Q: What does r2SCAN give for Hf₂ZrPd (P4/mmm, tetragonal)?
A: The density is 11.41 g/cm³, the cohesive energy is 5.97 eV/atom and the states at Fermi level is 0.786 per eV per atom.

Q: What does r2SCAN+rVV10 give for CsTiOF₃ (P31m, trigonal)?
A: The density is 4.18 g/cm³ and the cohesive energy is 5.35 eV/atom.

Task: estimate the r2SCAN result for GdIrBeH2 (P63/mmc).
Answer: density 10.04 g/cm³, energy above competing phases 86 meV/atom, cohesive energy 4.53 eV/atom and states at Fermi level 0.33 per eV per atom

Task: estimate the r2SCAN result for Ca₂WH₇ (C2/m, monoclinic).
Answer: density 4.07 g/cm³, energy above competing phases 16 meV/atom and cohesive energy 3.24 eV/atom

Q: What does r2SCAN+rVV10 give for ZnBN (R-3m, rhombohedral)?
A: The density is 4.33 g/cm³, the energy above competing phases is 60 meV/atom, the cohesive energy is 5.14 eV/atom and the states at Fermi level is 0.09 per eV per atom.

Task: estimate the r2SCAN result for AgP₂ (P2₁/c, monoclinic).
Answer: density 4.96 g/cm³, energy above competing phases 0 meV/atom and cohesive energy 3.26 eV/atom
Experimentally, it has a density of 5.01 g/cm³.

Task: estimate the r2SCAN result for Na₃H₂ (Pm-3m, cubic).
Answer: density 1.19 g/cm³, energy above competing phases 432 meV/atom, cohesive energy 1.38 eV/atom and states at Fermi level 0.32 per eV per atom

Task: estimate the LDA result for YCuOSe (P4/nmm).
Answer: density 6.70 g/cm³